Calculations on the Ni_Si defect in 4H-silicon carbide (4H polytype, charge -2, spin 1, on the hexagonal site of Si, about C3v symmetry, nucleus: C with 3 Si at 1.82 to 1.83 Å and 1 Ni at 2.02 Å, 2.02 Å from the atom with the most spin, mean of 3 alike) with HSE06 yield a smallest-magnitude principal component of the carbon-13 HFC tensor of 5.22 MHz, a ¹³C hyperfine tensor eigenvalue with the second-largest absolute value of 6.53 MHz, a principal ¹³C hyperfine coupling constant of largest magnitude of 17.8 MHz and a part of the ¹³C hyperfine constant a_iso due to core-electron spin polarization of -3.55 MHz.